Calculations on LaY5As6 [C2/m] with AM05 (remark: doubtful: it includes the strain energy of another functional's geometry) yield a ΔEf of -1.53 eV per atom.
With optPBE-vdW, we obtain for Ti2InN MAX phase (remark: doubtful: it includes the strain energy of another functional's geometry) a ΔEf of -1.12 eV per atom.
Calculations on orthorhombic intermetallic Pt5Sn [Cmmm] with TM (remark: doubtful: it includes the strain energy of another functional's geometry) yield a ΔEf of -0.28 eV per atom.
Calculations on Nb3Ir5 [Amm2] with revTPSS (remark: doubtful: it includes the strain energy of another functional's geometry) yield a ΔEf of -0.49 eV per atom.
Calculations on tetragonal intermetallic Hf5Fe4Al [P4/mmm] with PET-OMat-S (machine-learned potential) yield a ΔEf of -0.31 eV per atom.
Calculations on hexagonal intermetallic Mg3Y2Cu [P63/mmc] with SG4 (remark: doubtful: it includes the strain energy of another functional's geometry) yield a ΔEf of -0.05 eV per atom.
With PBEsol, we obtain for orthorhombic Sc6Ru5Ge (scandium ruthenium germanide) [Immm] a ΔEf of -0.60 eV per atom.
With HSE06, we obtain for tetragonal ScTi2PtN (scandium titanium platinum nitride) [I4/mcm] (remark: doubtful: it includes the strain energy of another functional's geometry) a ΔEf of -1.45 eV per atom.
With rVV10, we obtain for SnHfSe3 [P21/m] a ΔEf of -0.89 eV per atom.
Calculations on BaSrLaTaO6 [Cm] with WC yield a ΔEf of -3.30 eV per atom.
With r2SCAN, we obtain for tetragonal CaMgAgInSe4 [I-4] a ΔEf of -1.12 eV per atom.
With PET-OMat-S (machine-learned potential), we obtain for CsK4CuBi2 [R-3m] a ΔEf of -0.29 eV per atom.